Computed values

ωB97M-V/SMD//B3LYP-D4 predicts that the intermediate in the aqueous cleavage of the Si-C bond of SiF3-CH3 (a cluster model of a low-k organosilicate) by F⁻ (no further explicit waters, etchant at 1 mol/L, associative path; at this point: adduct) has a Wiberg bond index (WBI) for the Si-C bond to the departing group of 0.77, an IAO charge on the central Si atom of 1.96 e and a net atomic charge of the leaving C from IAO population analysis of -0.95 e.
PBEsol + Landauer transport predicts that Σ3 (112)[11̄0] symmetric tilt grain boundary of CsCl-structured NiAl with substitutional Mg on Al sites (solute coverage 4.98 atoms/nm²) (remark: the same calculation in r2SCAN missed its lab check on pure metals' clean boundaries; may not be converged) has a segregation-induced change in GB specific resistance of 0.078 fΩ m², an area-normalized resistance of 0.359 fΩ m², an average reflection probability R of 27.4 % and a specific Landauer conductance (per unit area) of 0.7630 ×10¹⁵ S/m².
ωB97M-V//ωB97X-D3(BJ) gives gaseous TiCp(NMe2)3 (name: (cyclopentadienyl)tris(dimethylamido)titanium) a ΔE for cation relaxation from the neutral equilibrium structure of -0.52 eV.
r2SCAN+rVV10 gives an isolated slab with 8 metal-atom layers built from bulk ferroelectric Pca21 ZrO₂ in the (001) orientation (spontaneous polarization along c, (1×2) supercell, 1 O²⁻/53 Å² shifted from the − face to the + face) (remark: not checked against measurements) a polar displacement at the film centre normalised to bulk, projected on the bulk polarisation direction of 111 %, a mid-film cation–anion polar displacement (in-plane magnitude) of 0.011 Å and a cation off-centering with respect to the anion sublattice in the middle of the film, toward the positive face of 0.319 Å.
PBEsol on r2SCAN+rVV10 geometries predicts that the short-circuited IrO₂(100)/Pca2_1-HfO₂(001)/IrO₂(100) heterostructure with each electrode terminated by its O plane (8 cation planes thick, rutile IrO2 strained to fit the film, abrupt single-domain model, polarization counted from cubic fluorite) (remark: the same calculation in r2SCAN+rVV10 missed its lab check; the electrode is strained by up to 5.1%; includes any change in the interface's bonding) has a change in electron barrier height on polarisation reversal (pointing away from the electrode minus towards it) of 1.79 eV.
rev-vdW-DF2 predicts that the C(CH₃)(SiH)CHCHCHCH ring adsorbed on the silicon-terminated (210) face of HfSi (axes ordered b < c < a) has a Bader net charge Q_ads of -0.49 e, an adsorption-induced work function shift Δφ for a surface area of 1.07 nm² per adsorbate of -0.42 eV and a maximum harmonic vibrational wavenumber of the adsorbate of 3120 cm-1.
r2SCAN+rVV10 predicts that P21/c ZrO₂ with 9.38% of the cations replaced by Be, charge-balanced by O vacancies at 4.69% site concentration (unstressed, disorder represented by a single Zr₂₉Be₃O₆₁ quasirandom cell) has a Be effective coordination number of 3.0, a mean bond length at Be sites of 1.553 Å, a Zr effective coordination number of 6.5, a mean bond length at Zr sites of 2.132 Å, an O effective coordination number of 3.0 and a mean bond length at O sites of 2.050 Å.
RPBE ΔSCF on r2SCAN+rVV10 geometries predicts that a Ru atom (bonded to H and 10 C) of intact adsorbed Ru(EtCp)2 on clean Ir(111) (adsorbate coverage of 0.98 per nm²) (remark: not checked against measurements; partly dissociated, with a bond stretched by over 18%; at best metastable, as a reacted form is lower; less sure for a transition metal in a compound) has a core-level Ru 3d5/2 binding-energy shift (relative to Ru bonded to 10 C in gaseous Ru(EtCp)2, after adding the adsorbate-free surface's work function) of 0.83 eV.